DFT results

Q: What does r²SCAN give for La2GaSi2 in C2/m?
A: The volume is 24.3 Å³ per atom.

Q: What does r2SCAN+U give for Ba3FeSb2O9 in C2/m?
A: The plasma frequency is 0.81 eV, the rms Fermi velocity is 1.96 ×10⁵ m/s, the resistivity times mean free path is 300 ×10⁻¹⁶ Ω m², the lowest plasma frequency is 0.71 eV, the highest plasma frequency is 0.89 eV and the resistivity times mean free path along best axis is 182 ×10⁻¹⁶ Ω m².

Q: What does r²SCAN give for Na2TlYF8 in Pmmm?
A: The r2SCAN gap without the coupling is 3.57 eV.

Task: estimate the r²SCAN result for Ti5Rh6In in P2/m (remark: metallic, and in good metals electrons carry most of the heat).
Answer: bulk over shear modulus 2.76, longitudinal sound speed 5.71 km/s, transverse sound speed 2.82 km/s, mean sound speed 3.17 km/s, Debye temperature 382 K and minimum lattice thermal conductivity 1.0 W/(m K)

Task: estimate the r²SCAN result for Gd2PtAl6Si4 in R-3m.
Answer: plasma frequency 3.75 eV, rms Fermi velocity 6.84 ×10⁵ m/s, resistivity times mean free path 25.1 ×10⁻¹⁶ Ω m², lowest plasma frequency 1.81 eV, highest plasma frequency 4.42 eV and resistivity times mean free path along best axis 18.4 ×10⁻¹⁶ Ω m²

Q: What does r2SCAN+U give for CaCuP2O7 in P-1?
A: The nearest neighbours (P–O) is 1.50 Å, the nearest neighbours (Cu–O) is 1.96 Å and the nearest neighbours (Ca–O) is 2.25 Å.

Task: estimate the r²SCAN result for Yb5Si3C in P63/mcm.
Answer: volume 21.4 Å³ per atom

Q: What does r²SCAN give for Nb9W in P21/m?
A: The mean Bader charge (Nb) is 0.10 e and the mean Bader charge (W) is -0.91 e.

Q: What does r²SCAN give for Sr2B5O9(OH) in P21/c?
A: The field gradient Vzz (H) is 4.46 ×10²¹ V/m², the field gradient's asymmetry (H) is 0.05, the quadrupole coupling size (H) is 0.308 MHz and the highest NQR line (H) is 0.235 MHz.

Task: estimate the r²SCAN result for Ti3RuPd2 in P4/mmm.
Answer: mean Bader basin volume (Ti) 10.2 Å³, mean Bader basin volume (Ru) 19.8 Å³ and mean Bader basin volume (Pd) 20.9 Å³

Task: estimate the r²SCAN result for Zn5Ga2Al in Pbam.
Answer: wavelength (dip in reflectance) 640 nm and reflectance (dip in reflectance) 79 %

Q: What does r2SCAN+rVV10 give for Ge3F8 in P21/c?
A: The electrons per atom (filled shells, Ge 4s) is 1.3, the band centre from the valence band top (filled shells, Ge 4s) is -4.19 eV, the electrons per atom (filled shells, Ge 4p) is 0.8, the band centre from the valence band top (filled shells, Ge 4p) is -4.14 eV, the electrons per atom (filled shells, F 2p) is 5.6 and the band centre from the valence band top (filled shells, F 2p) is -3.63 eV.